Simulation summary

## amorphous InGaZnO4 of low density (5.24 g/cm³), O atom (bonded to 2 In and 1 Zn at 1.91 to 2.05 Å), defect-free, quenched sample 8
HSE06 on r²SCAN geometries results
remark: such values missed their lab check; a learned potential made the glass
quadrupole coupling C_Q of ¹⁷O: 6.00 MHz